Computed values

According to TASK, N on O's site near the interface of amorphous HfO2 on amorphous In2O3 (5.5 Å into the amorphous In2O3 from interface 1) (remark: one site in one model; the glass itself may hold the carrier; includes a wider rearrangement of the stack; a lower state of another sort isn't counted; an unsure charge correction; the same calculation in HSE06 missed its lab check) has a defect level (+7/+5) above E$_V$ of a-In$_2$O$_3$ of 0.79 eV and a defect level (+5/+4) above E$_V$ of a-In$_2$O$_3$ of 1.99 eV.